Computed values

When a neutral Bi vacancy in Bi₃Se₄ (#166) (3a site (0, 0, 0), Bi-rich conditions) is calculated with r2SCAN+rVV10, the defect formation energy is -1.0 eV.